Calculated properties

Q: What does r²SCAN give for TiB₄ [C2/m]?
A: The density is 3.71 g/cm³, the cohesive energy is 6.27 eV/atom and the states at Fermi level is 0.254 per eV per atom.